* Sr2YbSbO6 [P21/c]: r2SCAN calculated density 6.81 g cm⁻³, energy above the convex hull of competing phases -92 meV per atom, atomisation energy per atom 5.37 eV/atom
* Ba3 Er4 O9 [R32, No. 155]: r2SCAN calculated density 7.69 g cm⁻³, energy above the convex hull of competing phases 11 meV per atom
* LaHTe [P-6m2]: r2SCAN+rVV10 calculated density 6.50 g cm⁻³, energy above the convex hull of competing phases -109 meV per atom, atomisation energy per atom 4.53 eV/atom
* Au1 Cu1 O2 [Imma, No. 74]: r2SCAN calculated density 8.86 g cm⁻³, energy above the convex hull of competing phases 111 meV per atom, atomisation energy per atom 3.63 eV/atom, Fermi-level density of states 0.24 per eV per atom
* O6 Pb1 Ra2 W1 [C2/m, No. 12]: r2SCAN calculated density 9.32 g cm⁻³, energy above the convex hull of competing phases 46 meV per atom, atomisation energy per atom 5.57 eV/atom
* Ag3Sb [I4/mmm]: r2SCAN calculated density 9.55 g cm⁻³, energy above the convex hull of competing phases 47 meV per atom, atomisation energy per atom 2.74 eV/atom, Fermi-level density of states 0.24 per eV per atom; vs expt.: Ag3Sb (dyscrasite): density 9.74 g/cm³ (given as specific gravity)
* Br3 Cs1 Sc1 [P63/mmc, No. 194]: r2SCAN+rVV10 calculated density 4.31 g cm⁻³, atomisation energy per atom 3.80 eV/atom
* La5 Si3 [I4/mcm, No. 140]: r2SCAN calculated density 5.73 g cm⁻³, atomisation energy per atom 4.88 eV/atom; vs expt.: density 5.828 g/cm³ (X-ray)
* Bi4 Se2 Te1 [R-3m, No. 166]: r2SCAN+D4 calculated density 8.26 g cm⁻³, energy above the convex hull of competing phases 26 meV per atom, Fermi-level density of states 0.02 per eV per atom
* Cl1 I2 Re3 S3 [P-1, No. 2]: PBE calculated density 4.56 g cm⁻³, atomisation energy per atom 4.57 eV/atom
* Ba1 O6 Pb1 V2 [I4mm, No. 107]: r2SCAN+U calculated density 6.58 g cm⁻³
* Ag1 I1 Mn1 Te1 [Cc, No. 9]: r2SCAN calculated density 5.15 g cm⁻³, energy above the convex hull of competing phases 75 meV per atom, atomisation energy per atom 2.83 eV/atom
* Al2 Ca1 Sc5 [Amm2, No. 38]: PBE calculated density 2.88 g cm⁻³, energy above the convex hull of competing phases 97 meV per atom, atomisation energy per atom 3.84 eV/atom, Fermi-level density of states 1.43 per eV per atom
* TaSbO4F2 [I212121]: r2SCAN calculated density 4.66 g cm⁻³, atomisation energy per atom 5.41 eV/atom
* Bi1 Rh1 Sb1 [P21/c, No. 14]: r2SCAN calculated density 10.21 g cm⁻³, energy above the convex hull of competing phases -11 meV per atom, atomisation energy per atom 3.80 eV/atom, Fermi-level density of states 0.09 per eV per atom
* Cs6 I2 Te1 [Fm-3m, No. 225]: PBE calculated density 2.75 g cm⁻³, energy above the convex hull of competing phases 194 meV per atom, atomisation energy per atom 1.89 eV/atom
* Al1 Ca1 Zn1 [Pnma, No. 62]: r2SCAN calculated density 3.42 g cm⁻³, energy above the convex hull of competing phases 0 meV per atom, atomisation energy per atom 2.72 eV/atom, Fermi-level density of states 0.46 per eV per atom
* Ba1 O4 Pt2 [C2/m, No. 12]: r2SCAN+rVV10 calculated density 8.91 g cm⁻³, atomisation energy per atom 5.05 eV/atom
* ScZr2CS2 [R-3m]: r2SCAN calculated density 5.17 g cm⁻³, energy above the convex hull of competing phases 45 meV per atom, atomisation energy per atom 6.52 eV/atom, Fermi-level density of states 0.67 per eV per atom
* SrCo2B2 [I4/mmm]: r2SCAN calculated density 5.53 g cm⁻³, atomisation energy per atom 5.01 eV/atom, Fermi-level density of states 0.22 per eV per atom
* Br6 Ni2 Pd1 [P-31m, No. 162]: r2SCAN+rVV10 calculated density 5.43 g cm⁻³, energy above the convex hull of competing phases 23 meV per atom, atomisation energy per atom 3.15 eV/atom
* Mn1 O4 V2 [I41/a, No. 88]: r2SCAN+U calculated density 4.72 g cm⁻³, energy above the convex hull of competing phases -65 meV per atom; vs expt.: Mn1 O4 V2 (cubic spinel, Fd-3m): density 4.76 g/cm³ (pycnometry)
* EuPtBi [P63mc]: r2SCAN calculated density 12.05 g cm⁻³, energy above the convex hull of competing phases 54 meV per atom, atomisation energy per atom 4.25 eV/atom, Fermi-level density of states 1.15 per eV per atom
* Al1 B4 Cr3 [Pmmm, No. 47]: PBE calculated density 5.39 g cm⁻³, energy above the convex hull of competing phases 3 meV per atom, atomisation energy per atom 5.55 eV/atom, Fermi-level density of states 0.53 per eV per atom
* Lu2NbO5(OH) [P21/c]: r2SCAN calculated density 7.81 g cm⁻³, energy above the convex hull of competing phases 39 meV per atom, atomisation energy per atom 6.60 eV/atom
* molybdenum sulfide selenide [P3m1, No. 156]: optB86b-vdW calculated density 5.97 g cm⁻³
* KNaFe2O4 [C2221]: PBE calculated density 3.21 g cm⁻³, energy above the convex hull of competing phases 18 meV per atom, atomisation energy per atom 4.54 eV/atom
* LiRuB [Pbcm]: r2SCAN calculated density 5.23 g cm⁻³, energy above the convex hull of competing phases 27 meV per atom, atomisation energy per atom 4.96 eV/atom, Fermi-level density of states 0.31 per eV per atom
* UNpSe5 [P42mc]: PBE calculated density 8.97 g cm⁻³, energy above the convex hull of competing phases -2 meV per atom, atomisation energy per atom 4.51 eV/atom, Fermi-level density of states 1.48 per eV per atom
* LaCo2Ge2 [I4/mmm]: r2SCAN calculated density 7.70 g cm⁻³, energy above the convex hull of competing phases -13 meV per atom, atomisation energy per atom 4.77 eV/atom, Fermi-level density of states 0.64 per eV per atom
* La1 O4 Sc1 Sr1 [Cmc21, No. 36]: PBE calculated density 5.29 g cm⁻³, energy above the convex hull of competing phases 29 meV per atom, atomisation energy per atom 6.47 eV/atom
* sodium tetrathiotantalate [I-43m, No. 217]: r2SCAN calculated density 3.43 g cm⁻³, energy above the convex hull of competing phases 37 meV per atom, atomisation energy per atom 4.19 eV/atom